Calculated properties

At the LC-ωPBE-D3(BJ)/SMD//B3LYP-D4 level, Si–O bond cleavage in Si(OSiH3)3-OH (SiO2 cluster model) by HO2⁻ in aqueous solution with the anion's O–O bond left intact (extra explicit waters: 3, etchant: 1 M, mechanism: associative) (remark: this method missed its lab check; the change with temperature is unreliable) shows a common logarithm of the transition-state theory (TST) rate per bond per second in 1 molar etchant at 80 °C of 2.1. At the PBE0-D3(BJ)/SMD//B3LYP-D4 level, the Si–O bond-breaking reaction of the OH⁻ anion with the silylated oxide or low-κ film model cluster Si(OH)3-OSi(CH3)3 in water (extra explicit waters: 3, etchant: 1 M, mechanism: associative) (remark: this method missed its lab check; the change with temperature is unreliable) shows a common logarithm of the transition-state theory (TST) rate per bond per second in 1 molar etchant at 80 °C of 4.0. At the PBE0-D3(BJ)/SMD//B3LYP-D4 level, F⁻ attack on a MoO2(OH)-OMoO2OH cluster representing MoO3 with Mo–O bond rupture in aqueous medium (1 M etchant, 4 more waters treated explicitly, bond from the metal to the incoming group forms first) (remark: this method missed its lab check; the change with temperature is unreliable; the metal has fewer neighbors than in many solids, so may react far more easily than its film; the metal may hold too few waters; ωB97M-V's barriers on metals are below measured ones; forms with a further bridge, which can be much lower, were left out) shows a common logarithm of the transition-state theory (TST) rate per bond per second in 1 molar etchant at 80 °C of 8.7. At the LC-ωPBE-D3(BJ)/SMD//B3LYP-D4 level, the aqueous oxidation of the Si-Si bond of Si(OH)3-SiH2OH (a cluster model of silicon) by H2O2 (3 further explicit waters, etchant at 1 mol/L, multistep oxidation) (remark: this method missed its lab check; the change with temperature is unreliable) shows a common logarithm of the transition-state theory (TST) rate per bond per second in 1 molar etchant at 80 °C of -6.6. At the r2SCAN-D4/SMD//B3LYP-D4 level, Si–Si bond scission in SiF3-SiF3 (Si cluster model) by aqueous HF2⁻ (extra explicit waters: 3, etchant: 1 M, mechanism: associative) (remark: this method missed its lab check; the change with temperature is unreliable) shows a common logarithm of the transition-state theory (TST) rate per bond per second in 1 molar etchant at 80 °C of 5.4. According to ωB97M-V/C-PCM//B3LYP-D4, the aqueous cleavage of the Si-Si bond of SiH(OH)-Si on an edge of a ten-atom cage cut from silicon and capped with H, as on a (100) face (a cluster model of silicon) by acid hydrolysis with H3O⁺ (1 M etchant, +3 explicit H2O, direct reaction, no adduct formed) (remark: this method missed its lab check; the change with temperature is unreliable; probably too high, as the hydronium must stay beside the bond) has a common logarithm of the transition-state theory (TST) rate per bond per second in 1 molar etchant at 80 °C of -12.1 and a common logarithm of the transition-state theory (TST) rate per bond per second in 1 molar etchant at 160 °C of -9.6. According to ωB97M-V/C-PCM//B3LYP-D4, oxidation of the Si-C bond of Si(OH)F2-CH3 (model cluster, low-k organosilicate) by aqueous HO2⁻ (reactants plus 3 explicit H2O, etchant conc. 1 M, multistep oxidative route) (remark: this method missed its lab check; the change with temperature is unreliable; probably too high, as this functional overestimates saddles with a long O-O bond) has a common logarithm of the transition-state theory (TST) rate per bond per second in 1 molar etchant at 80 °C of -4.6. According to r2SCAN-D4/SMD//B3LYP-D4, the SiH(GeH3)2-H cluster modelling SiGe, with its Si-H bond oxidized by H2O2 + NH3 in aqueous solution (stepwise oxidation by 1 molar preassociated etchant with 3 added explicit waters) (remark: this method missed its lab check; the change with temperature is unreliable) has a log₁₀(k_TST/s⁻¹) per bond (80 °C, [preassociated etchant] = 1 M) of 1.5. At the r2SCAN-D4/SMD//B3LYP-D4 level, the aqueous oxidation of the Ge-Si bond of Ge(OH)3-SiH3 (a cluster model of SiGe) by H2O2 with HCl (3 further explicit waters, etchant at 1 mol/L, its parts already together, multistep oxidation) (remark: this method missed its lab check; the change with temperature is unreliable; ωB97M-V's barriers for Ge and SiGe are far above those from measured etch rates) shows a log₁₀(k_TST/s⁻¹) per bond (80 °C, [preassociated etchant] = 1 M) of 4.1. At the ωB97M-V/C-PCM//B3LYP-D4 level, the aqueous cleavage of the Si-O bond of Si(OH)3-OH by water (helped by ethylenediamine) (extra explicit waters: 3, etchant: 1 M, mechanism: associative) (remark: this method missed its lab check; the change with temperature is unreliable) shows a common logarithm of the transition-state theory (TST) rate per bond per second in 1 molar etchant at 80 °C of 3.2. According to PBE0-D3(BJ)/SMD//B3LYP-D4, the aqueous cleavage of the Ga-O bond of GaCl2(H2O)-OGa(OH)2(H2O) (a cluster model of Ga2O3) by water (3 further explicit waters, in pure water, hydrolysis) (remark: this method missed its lab check; the change with temperature is unreliable; the metal has fewer neighbors than in many solids, so may react far more easily than its film; the metal may hold too few waters; ωB97M-V's barriers on metals are below measured ones; forms with a further bridge, which can be much lower, were left out) has a log10 of the Eyring rate constant per bond (s⁻¹) in pure water at 80 °C of 7.5 and a log10 of the Eyring rate constant per bond (s⁻¹) in pure water at 160 °C of 7.0. According to ωB97M-V/C-PCM//B3LYP-D4, Ti–O bond cleavage in Ti(OH)3-OTi(OH)3 (a cluster model of TiO2) by HCl in aqueous solution (3 additional explicit water molecules, 1 M preassociated etchant, incoming ligand binds to the metal first) (remark: this method missed its lab check; the change with temperature is unreliable; the metal has fewer neighbors than in many solids, so may react far more easily than its film; the metal may hold too few waters; ωB97M-V's barriers on metals are below measured ones; forms with a further bridge, which can be much lower, were left out) has a log₁₀(k_TST/s⁻¹) per bond (80 °C, [preassociated etchant] = 1 M) of 6.3. At the DLPNO-CCSD(T)/CBS//B3LYP-D4 plus ωB97M-V/SMD solvation level, OH⁻ attack on SiH(GeH3)(OH)–H (molecular model of SiGe) in water with rupture of the Si–H bond (extra explicit waters: 3, etchant: 1 M, mechanism: associative) (remark: this method missed its lab check; the change with temperature is unreliable) shows a common logarithm of the transition-state theory (TST) rate per bond per second in 1 molar etchant at 80 °C of 2.5. According to r2SCAN-D4/SMD//B3LYP-D4, Si–O bond cleavage in Si(OH)2F-OSi(OH)3 (a cluster model of SiO2) by HF in aqueous solution (no additional explicit waters, 1 M etchant, associative pathway) (remark: this method missed its lab check; the change with temperature is unreliable) has a common logarithm of the transition-state theory (TST) rate per bond per second in 1 molar etchant at 80 °C of -0.5. According to ωB97M-V/C-PCM//B3LYP-D4, the aqueous oxidation of the Si-Ge bond of Si(OH)2-Ge on an edge of a ten-atom cage cut from silicon and capped with H, as on a (100) face, with Si elsewhere (a cluster model of SiGe) by peracetic acid (3 further explicit waters, etchant at 1 mol/L, multistep oxidation) (remark: this method missed its lab check; the change with temperature is unreliable; ωB97M-V's barriers for Ge and SiGe are far above those from measured etch rates) has a common logarithm of the transition-state theory (TST) rate per bond per second in 1 molar etchant at 80 °C of -1.0. According to r2SCAN-D4/SMD//B3LYP-D4, F⁻ attack on a GaCl2(H2O)-NHGa(OH)2(H2O) cluster representing GaN with Ga–N bond rupture in aqueous medium (1 M etchant, 3 more waters treated explicitly, bond from the metal to the incoming group forms first) (remark: this method missed its lab check; the change with temperature is unreliable; the metal has fewer neighbors than in many solids, so may react far more easily than its film; the metal may hold too few waters; ωB97M-V's barriers on metals are below measured ones; forms with a further bridge, which can be much lower, were left out) has a common logarithm of the transition-state theory (TST) rate per bond per second in 1 molar etchant at 80 °C of 5.2. At the PBE0-D3(BJ)/SMD//B3LYP-D4 level, the oxidative attack of H2O2 on the Ge–Si bond of the Ge(OH)F2–SiH3 cluster model of SiGe in water (reactants plus 3 explicit H2O, etchant conc. 1 M, multistep oxidative route) (remark: this method missed its lab check; the change with temperature is unreliable; ωB97M-V's barriers for Ge and SiGe are far above those from measured etch rates) shows a common logarithm of the transition-state theory (TST) rate per bond per second in 1 molar etchant at 80 °C of 3.0. According to PBE0-D3(BJ)/SMD//B3LYP-D4, the attack of HF2⁻ on SiF3-CH2Si(OH)3 (a cluster representing SiC or SiCO) with Si–C cleavage in water (extra explicit waters: 3, etchant: 1 M, mechanism: associative) (remark: this method missed its lab check; the change with temperature is unreliable) has a common logarithm of the transition-state theory (TST) rate per bond per second in 1 molar etchant at 80 °C of -3.6. According to r2SCAN-D4/SMD//B3LYP-D4, rupture of the Al-N linkage in the Al(OH)2(H2O)-NHAl(OH)2(H2O) cluster (a model of AlN) by H2O2 with its O-O bond intact, in water (1 M etchant, 3 more waters treated explicitly, bond from the metal to the incoming group forms first) (remark: this method missed its lab check; the change with temperature is unreliable; the metal has fewer neighbors than in many solids, so may react far more easily than its film; the metal may hold too few waters; ωB97M-V's barriers on metals are below measured ones; forms with a further bridge, which can be much lower, were left out) has a common logarithm of the transition-state theory (TST) rate per bond per second in 1 molar etchant at 80 °C of 3.3. At the LC-ωPBE-D3(BJ)/SMD//B3LYP-D4 level, Ge–H hydrolysis of GeH3-H (aqueous, H3PO4-assisted) (1 M etchant, +3 explicit H2O, direct reaction, no adduct formed) (remark: this method missed its lab check; the change with temperature is unreliable; ωB97M-V's barriers for Ge and SiGe are far above those from measured etch rates) shows a common logarithm of the transition-state theory (TST) rate per bond per second in 1 molar etchant at 80 °C of -12.4 and a common logarithm of the transition-state theory (TST) rate per bond per second in 1 molar etchant at 160 °C of -9.0. According to PBE0-D3(BJ)/SMD//B3LYP-D4, aqueous-phase HF2⁻-induced scission of the phosphorus–oxygen bond in PO(OH)2-OPO(OH)2 (a cluster representing phosphorus-doped silica glass) (extra explicit waters: 3, etchant: 1 M, mechanism: associative) (remark: this method missed its lab check; the change with temperature is unreliable) has a common logarithm of the transition-state theory (TST) rate per bond per second in 1 molar etchant at 80 °C of -1.4. According to ωB97M-V/C-PCM//B3LYP-D4, the scission by HF(aq) with H3PO4(aq) of the Si–N bond in the Si(NH2)F2-N(SiH3)2 cluster model of SiN_x (3 extra explicit H2O, [preassociated etchant] = 1 M, associative mechanism) (remark: this method missed its lab check; the change with temperature is unreliable; another of the molecules may react from a side branch more easily; rough, as its top isn't a saddle; ωB97M-V's Si-N barriers are far below those from measured etch rates) has a log₁₀(k_TST/s⁻¹) per bond (80 °C, [preassociated etchant] = 1 M) of 6.1 and a log₁₀(k_TST/s⁻¹) per bond (160 °C, [preassociated etchant] = 1 M) of 5.6. At the r2SCAN-D4/SMD//B3LYP-D4 level, the oxidative attack of H2O2 on the Si–Ge bond of the Si(GeH3)(OH)2–GeH3 cluster model of SiGe in water (1 mol/L etchant, direct one-step oxidation, no extra explicit H2O) (remark: this method missed its lab check; the change with temperature is unreliable; ωB97M-V's barriers for Ge and SiGe are far above those from measured etch rates) shows a common logarithm of the transition-state theory (TST) rate per bond per second in 1 molar etchant at 80 °C of 1.5. At the r2SCAN-D4/SMD//B3LYP-D4 level, F⁻ attack on a Si(OH)2F-GeH3 cluster representing SiGe with Si–Ge bond rupture in aqueous medium (extra explicit waters: 3, etchant: 1 M, mechanism: associative) (remark: this method missed its lab check; the change with temperature is unreliable; ωB97M-V's barriers for Ge and SiGe are far above those from measured etch rates) shows a common logarithm of the transition-state theory (TST) rate per bond per second in 1 molar etchant at 80 °C of 7.1.